Simulation summary

- TaCoB2 (Pnma, No. 62): r²SCAN interband contribution to ε2 at 3 eV 16, interband contribution to ε2 at 5 eV 11
- FeNiCu (Imm2, No. 44): r²SCAN interband contribution to ε2 at 0.5 eV 13, interband contribution to ε2 at 0.75 eV 15, interband contribution to ε2 at 1 eV 21, interband contribution to ε2 at 1.25 eV 19, interband contribution to ε2 at 1.5 eV 21, interband contribution to ε2 at 2 eV 24
- Ta2NbW (Fm-3m, No. 225): r²SCAN interband contribution to ε2 at 3 eV 17, interband contribution to ε2 at 5 eV 24
- BaCuSn2 (Cmmm): r²SCAN interband contribution to ε2 at 0.5 eV 61, interband contribution to ε2 at 0.75 eV 27, interband contribution to ε2 at 1 eV 18, interband contribution to ε2 at 1.25 eV 13, interband contribution to ε2 at 1.5 eV 13, interband contribution to ε2 at 2 eV 14
- Sc4Pt3Au (R-3m, No. 166): r²SCAN interband contribution to ε2 at 0.5 eV 86, interband contribution to ε2 at 0.75 eV 19, interband contribution to ε2 at 1 eV 9.8, interband contribution to ε2 at 1.25 eV 7.0, interband contribution to ε2 at 1.5 eV 6.0, interband contribution to ε2 at 2 eV 5.2
- Zr6RhN (P-1, No. 2): r²SCAN interband contribution to ε2 at 0.5 eV 67, interband contribution to ε2 at 0.75 eV 49, interband contribution to ε2 at 1 eV 37, interband contribution to ε2 at 1.25 eV 32, interband contribution to ε2 at 1.5 eV 29, interband contribution to ε2 at 2 eV 23
- Hf5CuPb3 (P63/mcm, No. 193): r²SCAN interband contribution to ε2 at 0.5 eV 79, interband contribution to ε2 at 0.75 eV 32, interband contribution to ε2 at 1 eV 20, interband contribution to ε2 at 1.25 eV 22, interband contribution to ε2 at 1.5 eV 18, interband contribution to ε2 at 2 eV 17
- CuAgSn (Immm): r²SCAN interband contribution to ε2 at 3 eV 9.1, interband contribution to ε2 at 5 eV 4.9
- ScCu2Zn4 (I4/mmm): r²SCAN interband contribution to ε2 at 0.5 eV 43, interband contribution to ε2 at 0.75 eV 38, interband contribution to ε2 at 1 eV 39, interband contribution to ε2 at 1.25 eV 27, interband contribution to ε2 at 1.5 eV 21, interband contribution to ε2 at 2 eV 19
- NbIr3 (P63/mmc, No. 194): r²SCAN interband contribution to ε2 at 3 eV 39, interband contribution to ε2 at 5 eV 14
- CaRh2Zn3 (P6/mmm, No. 191): r²SCAN interband contribution to ε2 at 3 eV 9.9, interband contribution to ε2 at 5 eV 5.6
- Hf3Se4 (P63/m): r²SCAN interband contribution to ε2 at 0.5 eV 32, interband contribution to ε2 at 0.75 eV 30, interband contribution to ε2 at 1 eV 26, interband contribution to ε2 at 1.25 eV 25, interband contribution to ε2 at 1.5 eV 11, interband contribution to ε2 at 2 eV 5.5